When a Ga atom (bonded to 4 O; 2.53 Å from the defect) at interstitial H (charge -1; as a hydroxyl; nearest metals Ga at 2.4 Å, Ga at 2.5 Å, Zn at 2.5 Å, Zn at 3.2 Å and In at 3.4 Å) in amorphous InGaZnO4 of low density (4.75 g/cm³) is calculated with r2SCAN meta-GGA (remark: not checked against measurements; a learned potential made the glass; metals trap two of the electrons, and in HSE06 such forms are almost never as stable as charge +1; includes a lasting rearrangement of the glass; without the cell's charged background, about 0.2 eV higher per unit of positive charge; with the core hole its sign may differ), the initial-state Ga 1s core-level shift (CLS) from the mean Ga binding energy in the defect-free film is -0.02 eV and the defect-induced initial-state shift in the Ga 1s binding energy of the same atom is 0.15 eV.

We ran scalar-relativistic LDA on a pair of neutral Cd and Re atoms in vacuum (most stable electronic state found, E = 0 for the dissociated atoms) (remark: not checked against measurements; lacks spin-orbit coupling, which matters here) and found that its E_int at R = 1.1 Å is 167.7 eV, its E_int at R = 1.2 Å is 108.4 eV, its E_int at R = 1.3 Å is 71.05 eV, its E_int at R = 1.4 Å is 47.16 eV, its E_int at R = 1.5 Å is 31.66 eV and its E_int at R = 1.6 Å is 21.04 eV.

We ran transition-state theory on ωB97M-V//r²SCAN+rVV10 with a CCSD(T) cluster correction on the reaction Cl* + H* → HCl(g) (recombinative desorption) with one atom from each of two neighbouring top atoms that aren't dimerised (SiH-Cl and SiH-H) on Si(001)-2×1:H (otherwise fully H-covered) at +3.0% in-plane strain (2.51 nm² surface cell) (remark: r2SCAN+rVV10 missed its lab check on barriers; a lower path may exist) and found that its log10(k/s⁻¹) at 400 °C is -4.8, its log10(k/s⁻¹) at 600 °C is -0.8, its log10(k/s⁻¹) at 800 °C is 1.8 and its log10(k/s⁻¹) at 1000 °C is 3.6.

We ran r²SCAN ΔSCF on r²SCAN+rVV10 geometries on a Si atom (in Cl2HOSi; bonded to O and 2 Cl, and to O of the surface) of the adsorbed product of the step O-SiCl3* + H2O → O-SiCl2(OH)* + HCl (earlier: SiCl4 binds at O-H and loses Cl as HCl) on α-cristobalite SiO₂ (101) with silanol number αOH = 4.9 nm⁻² (single silanols) (at a coverage of 0.61/nm²) (remark: its lab check passed, but had no case like this; the product may have lower forms) and found that its Si 2p3/2 XPS peak position on a binding-energy scale zeroed at the adsorbate-free surface's vacuum level and calibrated with one measured line is 109.10 eV, its Si 2p3/2 core-level shift with respect to the substrate line is 0.45 eV, its initial-state component of the Si 2p3/2 binding energy shift with respect to the substrate line is 0.59 eV and its Si 2p3/2 final-state shift vs. the substrate line is -0.14 eV.

When thermal ALD of Ru on Ru(0001) from Ru(EtCp)2, then N2O (doses: 10 Pa for 2 s then 100 Pa for 10 s, with 5 s purges) is calculated with a mean-field microkinetic model on rev-vdW-DF2 (worse than guessing on published processes) (remark: this model missed its lab check; the model has no sink for the precursor's carbon, so any that stays limits growth; rests on which adsorbates are assumed to crowd each other; the precursor may go on decomposing, so the real window may end far lower; the film may be impure), the low-temperature edge of the ALD window for temperatures scanned from 50 to 400 °C is 325 °C.

When Zr_{Mo} in α-MoSi₂ is calculated with r2SCAN meta-GGA (remark: not checked against measurements), the lowest principal elastic dipole moment (positive sign: defect expands the lattice) is 8.8 eV, the median of the three elastic dipole tensor eigenvalues (positive when the crystal tends to expand) is 8.8 eV and the highest principal component of the elastic dipole tensor, P_max (positive for expansion of the host) is 17.5 eV.

We ran HSE06-D3(BJ) on r²SCAN+rVV10 geometries on a bilayer of H-WSTe (S-W-Te from the bottom) on WSe2 sliding from AbA BaB to AbA CbC stacking (stacking written from the bottom layer up, anion sites capitalized, lattice mismatch fully accommodated by strain) (remark: not checked against measurements) and found that its change in the potential step ΔV = V(vacuum above) − V(vacuum below) is -23.9 mV and its 2D switchable OOP polarization (half the absolute change in dipole moment per area) is 0.106 pC/m.

We ran one-shot HSE06 on r²SCAN+rVV10 orbitals and geometries on a freestanding (0001)-oriented α-Al₂O₃ (corundum structure, R-3c) film 8 cation layers thick (indices for (a, b, c) = (4.8, 4.8, 13.0) Å, 1 HCl(ads) per 20 Å² on each side) (remark: not checked against measurements; sensitive to the arrangement of H; the k-mesh can miss a band edge) and found that its ionisation energy (mean of both faces) is 9.50 eV, its electron affinity χ (two-surface average) is 2.47 eV and its calculated Eg (counting any surface states) is 7.03 eV.

When the reaction Cl* + H* → HCl(g) (recombinative desorption) at neighbouring atoms of two dimers in one row (Ge-Cl and Ge-H) on otherwise H-terminated Ge(001)-(2×1) (2.56 nm² surface cell) is calculated with HSE06-D3(BJ)//r²SCAN+rVV10 (remark: not checked against measurements), the energy of reaction to the separated products is 2.35 eV.

We ran r²SCAN+rVV10 on the band of the antisymmetric N-H stretch of hydrogen-bonded NH2 bonded to Si (the higher in wavenumber of 2 such; one mode per cell) at the reacting site after the step N-MoF5* + NH3 → N-MoF4(NH2)* + HF (earlier: MoF6 binds at N-H and loses F as HF; one surface proton had also moved) on β-Si₃N₄(0001) with 6.0 NH₂/nm² and 6.0 NH/nm² (cell area 1.5 nm²) (remark: such values missed their lab check in r2SCAN+rVV10; the product may have lower forms) and found that its harmonic wavenumber is 3653 cm^-1 and its harmonic frequency of the deuterated isotopologue (D replacing H) is 2692 cm^-1.

When Mo(C₂H₅)F on the (110) surface of molybdenum is calculated with rev-vdW-DF2, the d(C–C) in the adsorbate is 1.53 angstrom and the d(Mo–F) in the adsorbate is 2.04 angstrom.

We ran DD-r²SCAN on Au_{Hf} in baddeleyite-type HfO₂ (spin-polarized, total moment 0 μB at charge state -3 and 1 μB at charge state -4) (remark: it has rearranged away from the named sites; one charge is never the lowest (negative U); such values missed their lab check) and found that its structural relaxation energy of the q = -3 state from the atomic positions of the q = -4 state is 2.05 eV, its Huang-Rhys parameter for charge state -3, from the relaxed geometry of charge state -4 is 88, its ħω_eff, charge state q = -3, along the -3/-4 configuration coordinate is 21 meV and its ħω_eff, charge state q = -4, along the -3/-4 configuration coordinate is 18 meV.